Computed values

With DFT (r2SCAN), we obtain for triclinic Cu4Mo3WO14 [P1] a calculated band gap of 0.64 eV.
Calculations on orthorhombic HfSe2 [Pca21] with sX-LDA yield a calculated band gap of 1.10 eV. In experiments on HfSe2 (CdI2 type, P-3m1), the band gap is 1.13 eV (indirect, optical absorption).
Calculations on the (100) surface of KCd2F5 [Immm] (5.2 Å film) with DFT-PBEsol yield a calculated band gap of 2.91 eV.
Calculations on the (010) surface of monoclinic In2GaP2As [Cm] (10.2 Å thick film) with HSE03 yield a calculated band gap of 1.45 eV.
Calculations on CsRbLi2SiO4 [P-1] with mBJ yield a calculated band gap of 6.43 eV.
With DFT (r2SCAN), we obtain for a (010) film of Cu5Sb (about 8 Å thick, with Pb for the outermost Sb) a calculated band gap of 0.00 eV.
With hybrid DFT (HSE06), we obtain for the (100) surface of LuPd2Si [Pnma] (10.7 Å film) a calculated band gap of 0.00 eV.
Calculations on tetragonal Ta3Si [I-4] with hybrid DFT (HSE06) yield a calculated band gap of 0.00 eV. Experimentally, Ta3Si (A15, Pm-3n) has a band gap of 0 eV (a metal, no gap).
Calculations on the (10-10) surface of hexagonal CrIr2 [P-62m] (12.4 Å thick film) with TM yield a calculated band gap of 0.00 eV.
With HSE06+D3(BJ), we obtain for a sheet of monoclinic NbSn2PtS8 [P2/m] (2L) a calculated band gap of 0.00 eV.
With HISS, we obtain for the (100) surface of tetragonal NaAg2AsO4 [I-42m] (9.9 Å thick film) a calculated band gap of 2.84 eV.
With HSE12s, we obtain for tetragonal Ni8Sb [I4/mmm] a calculated band gap of 0.00 eV.
Calculations on the (110) surface of orthorhombic Hg2SeTe [Pmn21] (12.0 Å thick film) with hybrid DFT (HSE06) (remark: doubtful: the cells may differ in a second way, such as a distortion that only some of them made, so their differences needn't come from the stated change) yield a calculated band gap of 1.78 eV.
Calculations on the (110) surface of tetragonal TiTaIr2 [P4/mmm] (6.1 Å thick film) with r2SCAN+SOC yield a calculated band gap of 0.00 eV.
Calculations on the (110) surface of orthorhombic V3AsN [Cmcm] (11.7 Å thick film) with HSEsol yield a calculated band gap of 0.00 eV. In experiments on bulk V3AsN (filled Re3B type, Cmcm), the band gap is 0 eV (a metal, no gap).
Calculations on the (010) surface of Y6Bi5Te [C2/m] (6.6 Å film) with hybrid DFT (HSE06) yield a calculated band gap of 0.00 eV.
With DFT (r2SCAN), we obtain for the (100) surface of tetragonal Ti2Ni2Al [P4/mbm] (13.4 Å thick film) a calculated band gap of 0.00 eV.
With vdW-DF2, we obtain for BaIrPdIn2 [P4/nmm] a calculated band gap of 0.00 eV.
Calculations on the (110) surface of Ru2CoCuAl2 [P4/mmm] (8.2 Å film) with DFT (LDA) yield a calculated band gap of 0.00 eV.
Calculations on monoclinic Hg3CdSeSTe2 [Pm] with hybrid DFT (HSE06) yield a calculated band gap of 0.00 eV.
With HISS, we obtain for γ-TeO2 [P212121] a calculated band gap of 4.85 eV. Measurements on TeO2 (P41212) find an optical gap of 3.5 eV.
With hybrid DFT (HSE06), we obtain for tetragonal Ra2TeH2 [I4/mmm] a calculated band gap of 2.55 eV.
Calculations on monoclinic Tl5BiSe4 [C2/m] with hybrid DFT (HSE06) yield a calculated band gap of 0.96 eV.
Calculations on tetragonal SnCd2HgSe4 [I-4] with hybrid DFT (HSE06) yield a calculated band gap of 1.08 eV.
With r2SCAN+rVV10, we obtain for a sheet of tetragonal TaSiTe [P4/nmm] (3L) a calculated band gap of 0.00 eV.
Calculations on the (110) surface of orthorhombic La4SbSe2S [Imma] (6.1 Å thick film) with DFT-PBEsol yield a calculated band gap of 0.00 eV.
With HISS, we obtain for the (010) surface of TaPd2 [Immm] (9.6 Å film) a calculated band gap of 0.00 eV.
Calculations on the (001) surface of V3Zn2N [P4132] (9.7 Å film) with hybrid DFT (HSE06) yield a calculated band gap of 0.00 eV.
Calculations on rhombohedral Mg5In [R32] with MS1 yield a calculated band gap of 0.00 eV.
Calculations on the (100) surface of tetragonal WCo2Ni [I-4m2] (7.1 Å thick film) with hybrid DFT (HSE06) yield a calculated band gap of 0.00 eV.
With HSE06+D3(BJ), we obtain for a sheet of Bi5SbSe3Te6 [Cm] (2 layers) a calculated band gap of 0.85 eV.
Calculations on orthorhombic Fr2Sb2As [Fmmm] with MN12-SX yield a calculated band gap of 0.59 eV.